Simulation summary

We ran WC on alpha-MoB₂ (space group P6/mmm, hexagonal) (+1% uniaxial strain along [1-100]) and found that its calculated band-gap energy is 0.00 eV. In the lab, unstrained MoB2 (hexagonal, P6/mmm) shows a band gap of 0 eV (metallic, no gap).
When SnPd₄Ag (space group F4̄3m, cubic) is calculated with GGA-PBEsol, the volume is 16.7 Å3/atom.
We ran GGA-PBEsol on tetragonal WB (+1.5% uniaxial strain along [100]) and found that its reflectivity R(λ = 589 nm) is 63.51 %, its n at 589 nm is 3.683, its extinction coefficient k at 589 nm is 4.295, its n at 193 nm is 2.191 and its extinction coefficient k at 193 nm is 2.595.
We ran PET-MAD-S 1.6 (machine-learned potential) on ZrTiSn2Se2 (space group P4mm) and found that its lowest Γ-point phonon frequency excluding acoustic modes (imaginary reported as negative) is 65.99 cm⁻¹.